DFT results

According to HSE06 ΔSCF on r²SCAN+rVV10 geometries, a surface Hf atom (bonded to 4 O, and to O of the adsorbate; 0.9 Å below the adsorbate-free surface's top heavy atom) beside intact adsorbed iPrOH on clean monoclinic HfO₂(001) slab (adsorbate coverage of 0.95 per nm²) (remark: its lab check passed, but had no case like this; the surface is metastable, as it has a lower form; at best metastable, as a reacted form is lower; a bond of the surface opens; less sure for a transition metal in a compound) has a Hf 4f7/2 BE shift from the substrate signal of 0.28 eV.